Simulation summary

Pb at the Σ9 (221)[1-10] symmetric tilt grain boundary in fcc Cu (most stable site, one solute atom per 0.77 nm²) was studied in DFT-r2SCAN, where its distance from the Pb solute to the nearest Cu atom equals 2.49 Å, its Bader charge of solute Pb equals 0.22 e and its Pb solute Voronoi volume equals 14.8 Å³.